First-principles data

Task: estimate the DFT-HSE06 result for the (100) surface of AuAsTe in C2/m (11.5 Å film).
Answer: vacuum work function 4.5 eV

Q: What does DFT-PBEsol give for the (110) surface of AuSnBi in F-43m, No. 216 (7.2 Å slab) (remark: doubtful: the k-mesh, or the interpolation on it, may be too coarse)?
A: The vacuum work function is 4.2 eV.

Q: What does DFT (LDA) give for the (10-10) surface of Rh3Sn in P63/mmc, No. 194 (4.8 Å slab)?
A: The vacuum work function is 4.9 eV.

Task: estimate the mTASK result for the (100) surface of Pd2AuGa2 in P4/mbm, No. 127 (10.7 Å slab).
Answer: vacuum work function 4.4 eV

Q: What does DFT-HSE06 give for the (100) surface of TiIr2Ga in I4/mmm, No. 139 (6.1 Å slab)?
A: The vacuum work function is 4.6 eV.

Task: estimate the r2SCAN+rVV10 result for the (10-10) surface of ZrNi2Si in P63/mmc, No. 194 (3.4 Å slab).
Answer: vacuum work function 3.6 eV

Q: What does r2SCAN+SOC give for the (11-20) surface of LaYS2 in R-3m, No. 166 (5.9 Å slab)?
A: The vacuum work function is 2.3 eV.

Task: estimate the DFT-r2SCAN result for the (100) surface of HfRu2Si2 in I4/mmm (8.1 Å film).
Answer: vacuum work function 4.8 eV

Task: estimate the DFT-PBEsol result for a film, in (100) orientation, of Zr2PtSi2Ge (ca. 8 Å thick, in the ordered crystal's own setting, outermost Ge sites occupied by Sn).
Answer: vacuum work function 4.2 eV

Task: estimate the DFT-PBEsol result for the (010) surface of Ti2Nb2CN3 in C2/m (7.6 Å film).
Answer: vacuum work function 3.5 eV

Q: What does DFT-HSE06 give for the (100) surface of MgAuZn2 in I4/mmm (6.0 Å film)?
A: The vacuum work function is 4.1 eV.

Task: estimate the AM05 result for the (111) surface of Cu3Zn in Pm-3m, No. 221 (4.2 Å slab) (remark: doubtful).
Answer: vacuum work function 4.5 eV